splitting of chemisorbed SiHBr into adsorbed SiBr and a hydrogen adatom on Si-terminated WSi2(112) with the tetragonal structure
functional: harmonic transition-state theory on RPBE//rev-vdW-DF2
remark: the barrier may be too low, as DFT didn't follow the whole path
log10 of the backward rate constant in s⁻¹ (300 °C, per site at unit coverages): 5.8

amorphous SiO2 with 4.1 OH per nm², carrying the product of O-H* + Ru(C6H6)(chd) → O-Ru(C6H6)(chd·H)*, reaction Ru(C6H6)(chd·H)* + H2 → RuH(C6H6)(chd·H)* + H* (with that H on an atom that held the fragment, and then RuC12H16 leaves to the gas), 1.45 nm² cell, gas at 10 Pa
functional: transition-state theory on optB88-vdW//r2SCAN+rVV10
remark: not checked against measurements; a lower path may exist; an upper limit; one patch of a glass that a learned potential made; the precursor's own reaction is doubtful; the reference surface relaxed to a lower form; the slab has a lower form; with estimated vibrations
log10 of the net rate per site in s⁻¹, ignoring competing reactions (150 °C): -9.4
log10 of the net rate per site in s⁻¹, ignoring competing reactions (250 °C): -6.0
log10 of the net rate per site in s⁻¹, ignoring competing reactions (350 °C): -3.7
log10 of the net rate per site in s⁻¹, ignoring competing reactions (450 °C): -2.1

cyclo[CCH2CH2CHCHCH2CH2CH] adsorbed on Rh(211)
functional: rev-vdW-DF2
net Bader charge on the adsorbate: -0.22 e
work function change on adsorption (one adsorbate per 1.07 nm²): -1.03 eV
highest harmonic wavenumber of the adsorbate: 2985 cm-1

gaseous MgCl(NH2)
functional: PBE0-D3(BJ)
Mg-Cl distance (centre to ligand): 2.183 Å
Mg-N distance (centre to ligand): 1.874 Å
intrinsic atomic orbital charge on the central Mg: 1.62 e
Bader charge on the central Mg: 1.70 e

InGaZnO4 in the amorphous phase, O atom (neighbours Ga at 1.90 Å (which has 3 O), Zn at 2.03 Å (4 O), In at 2.18 Å (6 O), In at 2.64 Å (6 O); 2.86 Å from the defect) at an O vacancy (charge +1; the missing O was bonded to 1 Ga and 2 Zn; nearest metals Ga at 1.7 Å, Zn at 2.1 Å, Zn at 2.4 Å, Ga at 3.2 Å and Ga at 3.4 Å)
functional: LAK on r2SCAN geometries
remark: a learned potential made the glass; it may ionize in a larger cell; this form is never the stable one in HSE06
net s spin on the atom (in its PAW sphere): 0.010 electrons
net p spin on the atom (in its PAW sphere): 0.047 electrons

clean (111) facet of Cu, reaction RuO4 → RuO3* + O* at a full inhibitor layer of methanethiol (bound by MeSH → CH3S* + ½ H2; 6.1 per nm²), less one molecule per cell,, 1.48 nm² cell, gas at 10 Pa
functional: transition-state theory on r2SCAN+rVV10
remark: not checked against measurements; an unconfirmed saddle; the inhibitors move aside, over an unknown barrier; the product can fall back, so it assumes a further step that takes 1 s; with estimated vibrations
log10 of the net rate per site in s⁻¹, ignoring competing reactions (150 °C): -6.6
log10 of the net rate per site in s⁻¹, ignoring competing reactions (250 °C): -5.2
log10 of the net rate per site in s⁻¹, ignoring competing reactions (350 °C): -4.2

amorphous mixed oxide of indium, gallium and zinc in the atomic proportions 1:1:4, Zn atom (neighbours O at 1.92, 2.00 and 2.12 Å; H at 1.63 Å; nearest metal Ga at 2.93 Å; 1.64 Å from the defect) at an O vacancy holding one H (charge -1; as H on metal; the missing O was bonded to 1 In, 1 Ga and 2 Zn; nearest metals Zn at 1.6 Å, In at 1.6 Å, Zn at 2.1 Å, Zn at 2.4 Å and Ga at 2.9 Å)
functional: DFT-r2SCAN
remark: not checked against measurements; a learned potential made the glass; it may ionize in a larger cell; metals trap two of the electrons, and in HSE06 such forms are almost never as stable as charge +1; without the cell's charged background, about 0.2 eV higher per unit of positive charge; with the core hole its sign may differ
initial-state Zn 1s binding-energy shift (relative to its element's mean in the defect-free film): 0.83 eV
initial-state Zn 1s binding-energy shift (relative to the same atom without the defect): 0.63 eV

gas-phase dissociation TiF4(OH2)⁺ (in loosely held pieces) → TiF4 + H2O⁺
functional: ωB97M-V//ωB97X-D3(BJ)
remark: not checked against measurements; DFT may falsely share the charge between the ion's pieces
dissociation energy at 0 K: 1.15 eV

free pair of neutral sodium and sulfur atoms, lowest electronic state found
functional: scalar-relativistic r2SCAN
highest occupied orbital energy (0.9 Å apart): -4.76 eV
highest occupied orbital energy (1 Å apart): -4.55 eV
highest occupied orbital energy (1.1 Å apart): -4.42 eV
highest occupied orbital energy (1.2 Å apart): -4.37 eV
highest occupied orbital energy (1.3 Å apart): -4.43 eV
highest occupied orbital energy (1.4 Å apart): -4.61 eV

anatase TiO2 with 2 Y for Ti and 1 O vacancy in 8 formula units, lowest arrangement found, stress-free, space group P1
functional: r2SCAN+rVV10
remark: not checked against measurements; the anatase cell is probably only metastable; the anatase cell is partly reconstructed
mean bond length of Ti: 1.900 Å
effective coordination number of Ti: 4.9
mean bond length of Y: 2.266 Å
effective coordination number of Y: 6.4

amorphous In-Ga-Zn oxide (In:Ga:Zn = 3:1:1), O atom (bonded to 3 In and 1 Ga; 3.12 Å from the defect) at an O vacancy (charge 0; the missing O was bonded to 1 In and 2 Ga; nearest metals Ga at 1.6 Å, In at 1.7 Å, Ga at 2.4 Å, Zn at 2.6 Å and In at 3.4 Å)
functional: HSE06 on r2SCAN geometries
remark: such values missed their lab check; a learned potential made the glass
quadrupole coupling C_Q of ¹⁷O: 3.70 MHz

dissociative electron ionisation of an isolated CoO(OH)2 molecule into Co(OH)2⁺, atomic oxygen and 2 outgoing electrons
functional: CCSD(T)//ωB97X-D3(BJ)
remark: not checked against measurements; some of this molecule's thresholds have a large triples correction
thermochemical threshold energy at 0 K: 12.00 eV